Relaxed structures from a DFT study of an ordered monolayer of the thiol C18H38S (R-SH → RS* + H*, R = octadecyl, H* on a surface anion) on bare RuO2(110)

They can include metastable forms, forms that only their symmetry keeps from distorting, and reference structures, such as a clean host or a free molecule. Many lattices were held, and may come from another functional. Learned potentials proposed many of the starting structures, and made any amorphous part.

A slab (36 C, 76 H, 24 O, 12 Ru and 2 S atoms), relaxed in rev-vdW-DF2 with the first 12 atoms held:
150
Lattice="5.1393 -3.4846 0 3.544 5.2269 0 0 0 54" pbc="T T F"
O 2.57 -1.742 1
O 0 0 1
Ru 3.855 -2.614 2.229
O 4.937 -1.017 2.229
Ru 1.285 -0.871 2.229
O 2.367 0.725 2.229
Ru 4.342 0.871 2.229
O 6.316 1.017 2.229
Ru 1.772 2.613 2.229
O 3.747 2.759 2.229
O 2.57 -1.742 3.457
O 0 0 3.457
O 4.344 0.874 4.166
O 1.774 2.614 4.166
Ru 2.572 -1.743 5.377
O 4.544 -1.595 5.381
Ru 0.004 0.004 5.376
Ru 5.629 0.002 5.42
O 1.978 0.143 5.382
O 6.715 1.599 5.388
Ru 3.059 1.744 5.419
O 4.142 3.345 5.389
O 6.909 -0.872 6.667
O 4.348 0.875 6.673
O 5.156 -3.455 7.302
O 2.581 -1.743 7.304
Ru 3.871 -2.6 8.501
Ru 1.298 -0.857 8.489
O 2.373 0.715 8.619
O 6.332 1.034 8.635
O 3.768 2.794 8.602
O 4.944 -1.006 8.657
Ru 4.343 0.877 8.705
Ru 1.798 2.637 8.695
O 0.036 0.028 9.825
O 6.087 3.45 9.826
H 5.617 2.757 10.346
H 0.487 0.686 10.4
S 4.225 1.139 11.04
S 1.886 2.435 11.007
H 3.278 -1.019 11.349
H 7.495 1.257 11.437
C 7.653 0.35 12.029
C 3.74 -0.326 12.06
H 3.603 3.679 12.122
H 4.693 -0.761 12.4
H 1.898 0.449 12.906
C 2.822 -0.051 13.247
H 5.952 0.835 13.236
C 6.975 0.459 13.388
H 2.508 -1.046 13.629
H 4.391 -2.86 13.8
H 6.886 -0.53 13.873
H 3.78 1.73 14.018
C 7.711 1.42 14.332
C 3.46 0.735 14.388
H 3.552 4.475 14.615
H 4.385 0.22 14.709
H 1.601 1.39 15.295
H 5.944 2.221 15.279
C 2.551 0.912 15.602
C 6.882 1.72 15.584
H 2.27 -0.084 16
H 6.572 0.762 16.049
H 4.355 -1.689 16.191
H 3.523 2.716 16.289
C 4.039 -2.652 16.64
C 3.207 1.739 16.707
H 4.97 -3.155 16.966
H 4.139 1.237 17.033
H 5.77 3.357 17.528
H 6.522 -0.997 17.595
C 2.312 1.981 17.92
C 6.695 2.845 17.857
H 1.993 1.008 18.344
H 6.365 1.876 18.285
H 4.152 -0.584 18.534
H 3.318 3.779 18.578
C 3.821 -1.555 18.955
C 2.988 2.812 19.009
H 4.743 -2.069 19.289
H 3.913 2.299 19.339
H 1.994 -0.788 19.828
H 6.311 0.108 19.886
C 2.916 -1.302 20.161
C 2.093 3.076 20.217
H 1.759 2.109 20.644
H 6.128 2.953 20.578
H 3.918 0.489 20.849
H 8.247 1.383 20.884
C 3.582 -0.481 21.266
C 2.772 3.9 21.31
H 4.502 -0.998 21.602
H 3.692 3.382 21.643
H 1.758 0.294 22.137
H 6.093 1.202 22.183
C 2.677 -0.225 22.471
C 7.012 0.68 22.516
H 2.34 -1.195 22.888
H 6.672 -0.288 22.937
H 4.484 -2.761 23.197
H 3.687 1.562 23.159
C 3.348 0.592 23.576
C 7.688 1.497 23.616
H 4.266 0.071 23.91
H 3.467 4.459 23.948
H 1.529 1.376 24.451
H 5.871 2.281 24.491
C 2.446 0.85 24.783
C 6.788 1.755 24.823
H 2.103 -0.119 25.197
H 6.445 0.786 25.237
H 4.266 -1.694 25.513
H 3.466 2.629 25.475
C 3.122 1.66 25.889
C 7.465 2.564 25.927
H 4.038 1.133 26.22
H 4.836 -3.192 26.258
H 6.45 -1.031 26.771
H 5.654 3.358 26.807
C 2.223 1.918 27.098
C 6.566 2.822 27.135
H 1.874 0.949 27.507
H 6.215 1.853 27.543
H 4.058 -0.64 27.839
H 3.26 3.684 27.799
C 3.707 -1.61 28.246
C 2.909 2.715 28.208
H 3.821 2.177 28.531
H 4.618 -2.148 28.57
H 1.907 -0.803 29.138
H 6.253 0.044 29.106
C 2.019 2.974 29.423
C 2.813 -1.354 29.459
H 1.655 2.007 29.822
H 5.995 2.904 29.855
H 8.233 1.223 30.132
H 3.878 0.383 30.173
C 2.725 3.746 30.538
C 3.509 -0.579 30.577
H 3.626 3.186 30.85
H 4.409 -1.136 30.897
H 1.715 0.255 31.503
H 6.085 1.107 31.482
C 2.614 -0.318 31.787
C 6.981 0.525 31.756
H 2.273 -1.264 32.24
H 6.636 -0.419 32.208
H 7.523 1.088 32.533
H 3.144 0.252 32.566

A slab (36 C, 76 H, 24 O, 12 Ru and 2 S atoms), relaxed in rev-vdW-DF2 with the first 12 atoms held:
150
Lattice="5.1393 -3.4846 0 3.544 5.2269 0 0 0 54" pbc="T T F"
O 2.57 -1.742 1
O 0 0 1
Ru 3.855 -2.614 2.229
O 4.937 -1.017 2.229
Ru 1.285 -0.871 2.229
O 2.367 0.725 2.229
Ru 4.342 0.871 2.229
O 6.316 1.017 2.229
Ru 1.772 2.613 2.229
O 3.747 2.759 2.229
O 2.57 -1.742 3.457
O 0 0 3.457
O 4.342 0.87 4.16
O 1.772 2.614 4.16
Ru 2.572 -1.741 5.383
O 4.545 -1.602 5.386
Ru 5.627 -0.001 5.408
O 1.972 0.144 5.387
O 6.71 1.6 5.386
Ru 3.057 1.742 5.409
O 4.143 3.339 5.386
Ru 3.543 5.224 5.383
O 4.339 0.868 6.653
O 1.774 2.616 6.655
O 2.571 -1.735 7.312
O 3.546 5.216 7.313
Ru 1.288 -0.873 8.515
Ru 7.401 2.611 8.505
O 4.923 -1.039 8.603
O 2.368 0.721 8.628
O 6.327 1.038 8.6
O 3.746 2.763 8.631
Ru 6.894 -0.886 8.681
Ru 4.356 0.884 8.674
O 2.581 -1.743 9.845
O 3.541 5.219 9.854
H 3.021 -1.094 10.44
H 3.089 4.548 10.415
S 6.801 -0.615 10.98
S 4.415 0.66 10.984
H 4.836 2.964 11.525
H 5.362 -2.427 11.658
C 4.989 2.029 12.075
C 6.187 -1.897 12.151
H 6.077 1.882 12.192
H 1.879 0.876 12.285
H 4.753 -0.833 13.342
H 3.346 2.622 13.336
C 4.275 2.033 13.428
C 5.776 -1.228 13.46
H 6.421 -0.346 13.642
H 3.967 1.011 13.711
H 5.457 3.635 14.312
H 5.149 -2.973 14.615
C 5.124 2.609 14.565
C 5.83 -2.105 14.713
H 6.046 2.003 14.677
H 1.711 0.969 14.842
H 4.396 -0.941 15.84
H 3.471 3.286 15.785
C 5.453 -1.259 15.933
H 6.05 -0.325 15.898
C 4.351 2.619 15.885
H 3.943 1.605 16.066
H 2.029 -1.162 16.939
C 5.168 3.047 17.102
H 6.047 2.379 17.209
C 5.666 -1.9 17.302
H 5.023 -2.795 17.413
H 1.573 1.232 17.387
H 4.321 -0.563 18.339
H 5.995 0.002 18.262
H 3.454 3.663 18.27
C 5.373 -0.902 18.423
C 4.352 3.025 18.396
H 3.973 1.998 18.571
H 1.976 -0.711 19.436
C 5.13 3.497 19.623
C 5.619 -1.42 19.837
H 6.02 2.851 19.767
H 1.531 1.725 19.929
H 4.987 -2.31 20.026
H 5.962 0.535 20.689
H 3.387 4.119 20.742
H 4.284 -0.016 20.793
C 5.334 -0.355 20.895
C 4.297 3.507 20.905
H 3.94 2.481 21.123
H 1.883 -0.157 21.882
C 5.056 4.052 22.115
C 5.574 -0.813 22.331
H 5.958 3.432 22.293
H 6.626 -1.145 22.442
H 4.947 -1.701 22.546
H 5.901 1.167 23.134
H 4.223 0.609 23.238
H 3.304 4.705 23.202
C 5.275 0.279 23.356
C 4.217 4.105 23.391
H 3.864 3.086 23.644
H 1.783 0.483 24.325
C 1.422 -0.532 24.585
H 2.331 -1.136 24.784
C 5.508 -0.15 24.803
H 6.56 -0.473 24.927
H 4.884 -1.038 25.027
H 5.82 1.841 25.588
H 4.143 1.279 25.68
H 8.35 1.885 25.654
C 5.194 0.954 25.812
C 4.122 4.772 25.857
H 3.767 3.757 26.124
H 1.679 1.164 26.78
C 1.322 0.15 27.047
H 2.233 -0.448 27.252
C 5.414 0.535 27.264
H 6.466 0.214 27.398
H 4.791 -0.354 27.485
H 4.701 -2.658 28.107
H 4.038 1.961 28.13
H 5.715 2.527 28.053
C 0.473 0.23 28.315
C 5.089 1.638 28.269
H 3.661 4.442 28.582
H 1.566 1.851 29.242
C 1.212 0.835 29.507
H 2.125 0.239 29.711
C 5.298 1.214 29.722
H 4.682 0.317 29.93
H 6.352 0.901 29.863
H 5.575 3.201 30.534
H 4.587 -1.984 30.569
H 3.902 2.621 30.585
C 4.954 2.305 30.734
C 5.502 -2.575 30.775
H 3.558 5.12 31.042
H 6.579 -0.946 31.697
C 1.101 1.521 31.966
H 2.02 0.936 32.162
C 5.147 1.868 32.185
H 6.203 1.573 32.339
H 4.547 0.958 32.37
H 5.36 3.862 33.043
H 4.464 -1.326 33.061
H 3.699 3.225 33.086
C 5.387 -1.905 33.232
C 4.761 2.948 33.193
H 5.087 -2.915 33.556
H 5.928 -1.432 34.067
H 4.918 2.613 34.23

A slab (36 C, 76 H, 24 O, 12 Ru and 2 S atoms), relaxed in rev-vdW-DF2 with the first 12 atoms held:
150
Lattice="5.1393 -3.4846 0 3.544 5.2269 0 0 0 54" pbc="T T F"
O 2.57 -1.742 1
O 0 0 1
Ru 3.855 -2.614 2.229
O 4.937 -1.017 2.229
Ru 1.285 -0.871 2.229
O 2.367 0.725 2.229
Ru 4.342 0.871 2.229
O 6.316 1.017 2.229
Ru 1.772 2.613 2.229
O 3.747 2.759 2.229
O 2.57 -1.742 3.457
O 0 0 3.457
O 4.342 0.871 4.16
O 1.773 2.615 4.16
Ru 2.573 -1.74 5.383
O 4.546 -1.6 5.386
Ru 5.628 0.001 5.407
O 1.973 0.145 5.387
O 6.711 1.601 5.387
Ru 3.058 1.743 5.409
O 4.144 3.341 5.387
Ru 3.544 5.225 5.383
O 6.914 -0.865 6.655
O 4.341 0.869 6.652
O 2.573 -1.734 7.313
O 3.547 5.218 7.314
Ru 3.858 -2.614 8.507
Ru 1.29 -0.87 8.515
O 4.924 -1.036 8.605
O 2.37 0.724 8.625
O 6.329 1.039 8.603
O 3.747 2.766 8.629
Ru 6.894 -0.885 8.681
Ru 4.357 0.889 8.673
O 2.584 -1.737 9.846
O 3.544 5.22 9.853
H 3.027 -1.086 10.436
H 3.095 4.551 10.419
S 6.814 -0.63 10.987
S 4.4 0.678 10.987
H 4.925 2.962 11.546
H 5.319 -2.398 11.67
C 5.002 2.019 12.1
C 6.158 -1.89 12.162
H 1.826 0.858 12.31
H 6.073 1.811 12.267
H 4.764 -0.73 13.298
H 3.308 2.654 13.257
C 4.221 2.056 13.412
C 5.751 -1.195 13.458
H 6.446 -0.36 13.67
H 3.882 1.043 13.693
H 5.357 3.66 14.356
H 4.978 -2.915 14.561
C 5.001 2.638 14.595
C 5.68 -2.071 14.712
H 5.906 2.027 14.783
H 1.532 0.969 14.924
H 4.197 -0.844 15.691
H 3.247 3.322 15.652
C 4.118 2.664 15.845
C 5.227 -1.203 15.89
H 5.861 -0.293 15.91
H 3.699 1.65 16
H 1.66 -1.093 17.017
C 4.794 3.112 17.139
H 4.598 -2.72 17.315
C 5.267 -1.838 17.278
H 5.657 2.453 17.36
H 1.149 1.276 17.493
H 2.93 3.71 18.048
H 3.845 -0.433 18.093
C 4.851 -0.826 18.347
H 5.535 0.046 18.299
C 3.81 3.087 18.31
H 3.421 2.056 18.43
H 1.235 -0.637 19.531
C 4.368 3.568 19.648
H 4.136 -2.226 19.834
C 4.822 -1.358 19.777
H 5.218 2.925 19.953
H 5.824 -1.736 20.058
H 3.401 0.122 20.448
H 7.582 0.697 20.403
H 5.09 0.556 20.749
C 3.302 3.569 20.743
C 4.376 -0.291 20.777
H 2.908 2.541 20.869
H 0.65 -0.114 21.972
C 3.775 4.095 22.098
H 3.533 -1.646 22.235
C 4.238 -0.791 22.213
H 4.606 3.464 22.472
H 5.211 -1.186 22.566
H 6.959 1.264 22.737
H 2.798 0.714 22.781
C 7.79 0.645 23.132
C 3.746 0.293 23.171
H 4.471 1.131 23.18
H 2.236 3.11 23.254
H 5.089 -3.029 24.384
C 8.204 1.184 24.501
H 2.798 -1.038 24.585
C 3.52 -0.198 24.599
H 3.876 4.038 24.916
H 4.465 -0.614 25.002
H 2.077 1.327 25.11
H 6.231 1.862 25.063
C 3.005 0.894 25.535
C 7.04 1.235 25.49
H 6.611 0.22 25.601
H 3.74 1.723 25.571
H 4.311 -2.442 26.763
H 1.989 -0.425 26.913
C 7.415 1.775 26.869
C 2.724 0.404 26.953
H 8.21 1.139 27.309
H 6.421 -1.545 27.441
H 3.649 -0.028 27.384
H 5.434 2.472 27.385
C 6.227 1.838 27.829
H 5.786 0.827 27.931
C 2.198 1.499 27.88
H 2.938 2.322 27.933
H 3.488 -1.846 29.113
H 1.149 0.182 29.235
C 6.584 2.374 29.214
C 1.89 1.003 29.292
H 2.805 0.559 29.73
H 7.369 1.733 29.662
H 4.599 3.077 29.71
H 5.599 -0.933 29.776
C 6.504 -1.39 30.223
C 5.389 2.445 30.164
H 4.946 1.436 30.272
H 2.113 2.907 30.295
H 2.634 -1.222 31.428
H 5.413 -2.702 31.544
C 5.741 2.996 31.545
C 6.168 -1.898 31.625
H 6.535 2.371 31.995
H 4.751 -0.323 32.136
H 1.927 1.116 32.067
H 3.738 3.684 32.063
C 4.543 3.062 32.49
C 5.653 -0.802 32.554
H 6.411 -0.014 32.699
H 4.127 2.058 32.673
H 5.389 -1.199 33.547
H 4.817 3.495 33.465

A slab (36 C, 76 H, 36 O, 18 Ru and 2 S atoms), relaxed in rev-vdW-DF2 with the first 18 atoms held:
168
Lattice="-1.5952 8.7116 0 -6.1137 -3.4846 0 0 0 54" pbc="T T F"
O 0 0 1
O -2.569 1.742 1
O -5.139 3.484 1
O -6.316 -1.017 2.229
Ru -4.341 -0.871 2.229
O -2.367 -0.726 2.229
Ru -1.285 0.871 2.229
O -4.937 1.017 2.229
Ru -3.854 2.613 2.229
O -2.772 4.21 2.229
Ru -6.424 4.356 2.229
Ru -0.797 4.356 2.229
O -5.341 5.952 2.229
Ru -3.367 6.098 2.229
O -1.393 6.244 2.229
O 0 0 3.457
O -2.569 1.742 3.457
O -5.139 3.484 3.457
O -4.338 -0.876 4.138
O -6.91 0.871 4.136
O -3.373 6.102 4.141
Ru -3.056 -1.739 5.389
O -1.972 -0.139 5.394
Ru -5.611 -0.013 5.362
O -4.539 1.598 5.382
Ru -2.571 1.745 5.406
O -0.6 1.882 5.396
O -7.109 3.343 5.392
Ru -5.138 3.483 5.402
O -3.17 3.628 5.387
Ru -7.708 5.226 5.404
Ru -2.1 5.238 5.366
O -5.736 5.369 5.398
O -4.35 -0.871 6.63
O -0.797 4.354 6.565
O -3.361 6.102 6.632
O -2.576 1.741 7.345
O -5.137 3.475 7.336
O -1.602 8.703 7.353
Ru -0.798 4.345 8.442
O -6.328 -1.006 8.626
O -2.368 -0.745 8.623
Ru -1.28 0.848 8.602
O -4.96 1.027 8.574
Ru -3.863 2.609 8.584
O -2.758 4.184 8.578
Ru -6.427 4.363 8.599
O -5.332 5.958 8.589
Ru -3.345 6.084 8.639
O -1.366 6.212 8.612
Ru -4.345 -0.879 8.652
O -7.701 5.217 9.705
O -2.558 1.759 9.942
O -5.15 3.495 9.951
H -4.676 4.192 10.489
H -3.032 1.135 10.555
S -4.163 -0.738 10.949
H -1.727 4.209 10.893
H -6.522 -1.252 11.032
S -3.389 5.974 10.951
H -7.145 2.291 11.453
C -1.9 5.097 11.541
C -5.729 -1.138 11.785
H -6.668 5.525 12.078
H -1.32 0.025 12.17
H -5.975 -0.277 12.425
H -3.2 2.851 12.417
C -5.61 -2.404 12.641
H -4.249 4.192 12.896
C -0.886 0.562 13.034
C -2.134 4.646 12.99
H -1.557 1.417 13.24
C -3.305 3.674 13.152
H -1.209 4.178 13.371
H -5.01 -2.179 13.54
H -2.3 5.536 13.621
H -4.048 7.011 13.671
H -4.639 1.41 13.931
H -1.68 7.588 14.138
C -0.871 -0.35 14.259
C -2.218 -1.027 14.518
H -3.018 -0.261 14.515
H -5.572 2.797 14.515
C -3.429 3.09 14.558
C -4.66 2.197 14.714
H -2.519 2.509 14.807
H -0.572 0.239 15.149
H -5.276 5.393 15.21
H -3.472 3.91 15.3
H -6.054 -0.087 15.462
C -3.862 6.908 15.835
H -4.426 -1.896 15.946
H -3.001 6.21 15.886
C -5.159 6.124 16.034
H -6.925 1.313 16.103
C -4.771 1.542 16.09
C -6.025 0.684 16.259
H -3.873 0.919 16.273
H -2.127 -1.1 16.68
H -6.614 3.849 16.736
H -4.755 2.325 16.872
H -1.325 1.892 17.002
C -5.234 5.393 17.374
H -4.359 4.72 17.476
H -7.393 5.259 17.458
C -6.112 0.002 17.624
C -6.52 4.586 17.558
H -2.156 3.298 17.676
H -5.223 -0.643 17.769
C -1.265 2.651 17.808
H -5.14 6.128 18.199
H -1.841 5.782 18.278
H -6.059 0.768 18.422
H -2.685 0.373 18.549
C -6.592 3.862 18.902
H -5.711 3.198 19.011
H -2.637 7.192 18.981
C -1.757 6.529 19.092
H -3.498 1.781 19.239
C -1.34 1.954 19.166
H -0.454 1.3 19.291
C -2.611 1.127 19.359
H -6.508 4.603 19.722
H -3.18 4.245 19.837
H -1.268 2.71 19.971
H -4.02 -1.159 20.104
C -1.824 5.82 20.444
H -3.98 5.662 20.521
H -7.054 1.675 20.557
C -3.099 5.001 20.643
C -2.677 0.424 20.714
H -1.79 -0.229 20.832
H -4.833 0.253 20.784
C -3.947 -0.402 20.91
H -1.74 6.571 21.254
H -4.521 2.731 21.361
H -2.601 1.179 21.52
H -5.39 -2.654 21.628
H -5.335 4.143 22.037
C -3.179 4.301 22.001
H -2.296 3.643 22.13
C -4.458 3.481 22.173
H -6.185 -1.233 22.309
C -4.028 -1.102 22.268
C -5.315 -1.907 22.444
H -3.153 -1.769 22.392
H -5.891 1.209 22.829
H -3.112 5.056 22.81
H -3.949 -0.349 23.076
H -2.279 8.042 23.117
H -6.723 2.603 23.513
C -4.569 2.77 23.522
C -5.848 1.942 23.655
H -3.689 2.111 23.666
C -5.437 -2.617 23.792
H -1.479 0.766 23.762
C -0.627 0.08 23.929
H -6.171 5.411 23.93
H -4.525 3.516 24.34
H -5.37 -1.873 24.608
C -5.965 1.216 24.993
H -0.772 4.097 25.047
H -5.109 0.539 25.153
H -3.328 7.536 25.336
C -2.383 8.1 25.281
H -1.559 7.392 25.467
H -5.981 1.929 25.834
H -0.786 0.122 26.104

A slab (36 C, 76 H, 36 O, 18 Ru and 2 S atoms), relaxed in rev-vdW-DF2 with the first 18 atoms held:
168
Lattice="7.7089 -5.2269 0 3.544 5.2269 0 0 0 54" pbc="T T F"
O 5.139 -3.485 1
O 2.57 -1.742 1
O 0 0 1
Ru 6.424 -4.356 2.229
O 7.507 -2.76 2.229
Ru 3.855 -2.614 2.229
O 4.937 -1.017 2.229
Ru 1.285 -0.871 2.229
Ru 6.911 -0.871 2.229
O 8.886 -0.725 2.229
O 2.367 0.725 2.229
Ru 4.342 0.871 2.229
O 6.316 1.017 2.229
Ru 1.772 2.613 2.229
O 3.747 2.759 2.229
O 5.139 -3.485 3.457
O 2.57 -1.742 3.457
O 0 0 3.457
O 9.472 -2.62 4.144
O 6.907 -0.882 4.141
O 4.34 0.861 4.143
O 7.108 -3.342 5.392
Ru 8.191 -1.743 5.389
O 4.538 -1.612 5.406
O 9.275 -0.148 5.378
Ru 5.641 -0.019 5.374
Ru 11.245 -0.002 5.398
O 1.964 0.136 5.4
O 6.713 1.592 5.384
Ru 3.04 1.745 5.374
Ru 8.683 1.734 5.406
O 4.135 3.34 5.381
Ru 6.106 3.477 5.4
O 9.471 -2.598 6.634
O 6.925 -0.876 6.642
O 4.351 0.864 6.576
O 11.212 -0.024 7.327
O 8.669 1.708 7.347
O 6.083 3.446 7.342
O 2.346 0.689 8.492
Ru 4.306 0.857 8.466
O 7.482 -2.782 8.604
O 4.912 -1.015 8.58
Ru 9.955 0.835 8.581
O 6.28 0.982 8.605
Ru 1.759 2.58 8.63
Ru 7.359 2.61 8.584
O 3.727 2.734 8.572
Ru 4.813 4.324 8.58
Ru 6.885 -0.89 8.688
O 8.862 -0.748 8.721
O 6.085 3.469 9.712
O 5.136 -3.458 9.875
O 3.556 5.207 9.929
H 5.598 -2.855 10.518
H 0.471 0.673 10.488
H 4.117 1.341 10.499
H 2.896 0.056 10.923
S 1.904 2.27 10.947
S 6.576 -0.954 11.019
H 8.903 -0.413 11.18
C 3.255 1.066 11.183
C 8.042 -0.243 11.842
H 7.856 0.844 11.853
H 5.643 2.125 12.022
C 3.842 1.091 12.594
H 4.422 3.189 12.732
H 10.455 -0.298 12.816
H 4.325 0.111 12.759
C 4.883 2.186 12.826
H 8.496 -1.813 13.279
C 8.389 -0.714 13.251
H 3.019 1.17 13.329
H 3.983 -2.594 13.519
H 9.595 1.06 13.547
C 9.723 -0.04 13.607
H 7.6 -0.438 13.973
C 5.562 2.021 14.185
H 3.06 -1.306 14.302
H 1.098 0.039 14.34
H 5.816 0.95 14.32
C 6.838 2.842 14.362
H 6.009 -2.221 15.026
C 10.329 -0.392 14.963
H 4.848 2.263 14.997
H 2.767 3.738 15.034
H 7.969 -3.813 15.069
C 0.416 0.321 15.167
C 4 -2.688 15.683
H 5.166 -0.866 15.789
H 9.632 -0.118 15.778
H 3.109 0.474 15.843
H 7.72 1.446 15.754
C 5.33 -1.959 15.862
C 1.096 0.029 16.504
H 6.871 2.79 16.526
H 8.037 -1.878 16.555
H 2.264 1.849 16.563
H 4.804 4.165 16.604
C 2.43 0.759 16.67
C 6.01 -2.281 17.193
H 6.152 -3.377 17.275
H 7.219 -0.489 17.28
H 0.418 0.312 17.332
H 5.134 0.908 17.334
C 7.357 -1.584 17.378
H 5.334 -2.001 18.025
C 3.119 0.481 18.005
H 10.051 -1.5 18.089
H 3.275 -0.611 18.116
H 4.305 2.291 18.059
C 4.46 1.199 18.163
C 8.019 -1.891 18.721
H 8.154 -2.987 18.821
H 9.233 -0.102 18.799
H 2.446 0.775 18.834
H 7.163 1.33 18.835
C 9.368 -1.197 18.907
H 7.337 -1.594 19.542
C 5.145 0.912 19.499
H 5.292 -0.181 19.606
H 6.342 2.713 19.569
H 4.343 4.151 19.61
C 6.489 1.619 19.666
H 7.681 -4.918 20.333
H 5.642 -3.463 20.342
C 10.029 -1.491 20.254
H 4.471 1.208 20.326
H 2.463 2.642 20.359
C 3.663 4.442 20.435
C 7.173 1.319 21
H 4.806 -2.096 21.089
H 9.344 -1.195 21.071
H 2.805 -0.634 21.103
H 7.329 0.226 21.093
C 4.966 -3.189 21.175
H 7.653 -3.003 21.844
H 1.97 0.737 21.841
H 6.495 1.599 21.831
C 4.343 4.148 21.773
C 2.134 -0.355 21.938
H 4.503 3.056 21.87
C 5.655 -3.494 22.505
H 4.821 -0.173 22.546
H 6.793 -1.657 22.602
H 9.381 0.644 22.581
H 3.665 4.431 22.602
C 6.977 -2.747 22.683
H 4.973 -3.241 23.34
C 2.841 -0.639 23.264
H 3.991 1.189 23.303
H 1.96 2.684 23.313
H 3.015 -1.729 23.362
C 4.173 0.102 23.398
C 7.685 -3.037 24.006
H 7.876 -4.124 24.092
H 8.803 -1.191 24.05
H 2.176 -0.362 24.105
C 9.002 -2.274 24.154
C 4.903 -0.181 24.71
H 7.014 -2.778 24.849
H 5.101 -1.259 24.828
H 5.872 0.343 24.754
C 2.006 2.69 25.479
H 2.964 3.232 25.54
H 4.307 0.143 25.578
H 2.221 1.616 25.607
H 9.095 -2.22 26.333

A slab (36 C, 76 H, 36 O, 18 Ru and 2 S atoms), relaxed in rev-vdW-DF2 with the first 18 atoms held:
168
Lattice="-1.5952 8.7116 0 -6.1137 -3.4846 0 0 0 54" pbc="T T F"
O 0 0 1
O -2.569 1.742 1
O -5.139 3.484 1
O -6.316 -1.017 2.229
Ru -4.341 -0.871 2.229
O -2.367 -0.726 2.229
Ru -1.285 0.871 2.229
O -4.937 1.017 2.229
Ru -3.854 2.613 2.229
O -2.772 4.21 2.229
Ru -6.424 4.356 2.229
Ru -0.797 4.356 2.229
O -5.341 5.952 2.229
Ru -3.367 6.098 2.229
O -1.393 6.244 2.229
O 0 0 3.457
O -2.569 1.742 3.457
O -5.139 3.484 3.457
O -4.334 -0.872 4.136
O -6.907 0.877 4.136
O -3.371 6.101 4.14
Ru -6.113 -3.482 5.406
Ru -3.053 -1.736 5.387
O -1.971 -0.14 5.391
Ru -5.608 -0.011 5.36
O -4.533 1.601 5.397
Ru -2.564 1.744 5.405
O -0.593 1.884 5.382
O -7.111 3.347 5.4
Ru -5.138 3.486 5.404
O -3.168 3.627 5.387
Ru -2.099 5.238 5.365
O -5.738 5.373 5.395
O -4.349 -0.876 6.63
O -0.798 4.345 6.559
O -3.372 6.096 6.632
O -6.114 -3.474 7.345
O -2.553 1.75 7.342
O -5.121 3.503 7.348
Ru -6.898 0.874 8.435
O -4.947 1.021 8.546
O -6.325 -1.005 8.636
Ru -4.335 -0.866 8.646
O -2.354 -0.714 8.619
Ru -1.283 0.875 8.589
Ru -3.857 2.631 8.599
O -2.734 4.212 8.607
Ru -6.394 4.358 8.593
O -5.335 5.969 8.619
Ru -3.353 6.101 8.644
O -1.375 6.228 8.558
O -5.126 3.492 9.714
O -2.573 1.776 9.948
O -7.701 5.197 9.92
H -3.044 1.138 10.549
H -2.049 7.988 10.473
S -4.152 -0.727 10.946
H -2.056 4.08 10.901
H -6.525 -1.157 11.036
S -3.26 6.185 10.963
H -1.03 5.447 11.489
C -2.029 4.972 11.552
C -5.745 -0.978 11.788
H -5.978 -0.046 12.326
H -1.434 0.39 12.301
H -6.689 5.73 12.298
H -3.503 2.827 12.406
C -5.655 -2.154 12.769
H -4.5 4.234 12.784
C -2.362 4.566 12.993
C -3.602 3.676 13.112
C -0.931 0.837 13.179
H -1.493 4.03 13.413
H -1.558 1.694 13.484
H -2.484 5.474 13.614
H -5.08 -1.845 13.66
H -2.547 -1.433 13.71
H -4.904 1.388 13.904
H -1.748 7.74 14.084
C -0.895 -0.18 14.319
H -5.927 2.735 14.431
C -3.798 3.136 14.529
C -2.256 -0.824 14.588
H -3.024 -0.031 14.672
C -4.99 2.189 14.666
H -2.881 2.604 14.849
H -0.526 0.315 15.237
H -3.913 3.978 15.237
H -5.39 5.618 15.217
H -6.282 -0.15 15.44
H -3.055 6.289 15.819
C -3.879 7.031 15.854
H -4.439 -1.675 16.047
H -1.12 4.699 16.036
C -5.096 1.556 16.055
C -5.206 6.302 16.069
C -6.306 0.637 16.221
H -4.171 0.987 16.269
H -2.067 -1.041 16.731
H -6.699 4.027 16.721
H -5.137 2.354 16.821
H -1.534 1.811 16.982
H -4.411 4.813 17.429
C -5.268 5.515 17.378
H -5.833 -3.275 17.491
C -6.388 -0.022 17.598
H -2.424 3.2 17.612
C -6.572 4.738 17.561
H -5.479 -0.628 17.774
C -1.515 2.587 17.775
H -1.918 5.932 18.236
H -5.13 6.211 18.229
H -6.38 0.761 18.381
H -2.913 0.307 18.535
C -6.648 3.982 18.888
H -5.774 3.305 18.977
H -2.694 7.335 18.973
C -1.596 1.915 19.145
C -1.821 6.66 19.065
H -3.751 1.713 19.198
C -2.857 1.072 19.335
H -0.701 1.28 19.298
H -6.552 4.703 19.724
H -3.256 4.364 19.781
H -1.55 2.689 19.936
H -4.269 -1.198 20.09
C -1.891 5.926 20.404
H -1.012 5.258 20.505
H -4.049 5.778 20.478
C -3.171 5.112 20.594
C -2.925 0.385 20.699
H -2.038 -0.265 20.828
H -5.081 0.213 20.77
C -4.195 -0.441 20.896
H -1.8 6.661 21.228
H -4.588 2.827 21.293
H -2.855 1.149 21.497
H -5.634 -2.693 21.603
C -3.255 4.401 21.946
H -5.412 4.233 21.969
C -4.532 3.575 22.108
H -2.371 3.743 22.074
H -6.436 -1.279 22.291
C -4.277 -1.143 22.253
C -5.564 -1.951 22.423
H -3.402 -1.812 22.376
H -5.948 1.282 22.764
H -3.193 5.149 22.762
H -4.2 -0.393 23.063
H -2.503 7.983 23.051
H -6.797 2.673 23.431
C -4.644 2.861 23.455
C -5.917 2.022 23.585
H -3.758 2.212 23.604
H -1.727 0.672 23.74
C -5.685 -2.673 23.765
C -0.862 -0.002 23.884
H -6.408 5.371 23.906
H -4.612 3.608 24.273
H -5.641 -1.933 24.588
C -6.035 1.305 24.928
H -0.836 4.178 24.982
H -5.172 0.639 25.098
C -2.6 7.971 25.214
H -3.54 7.398 25.257
H -1.768 7.263 25.366
H -6.063 2.026 25.763
H -1.001 -0.037 26.062
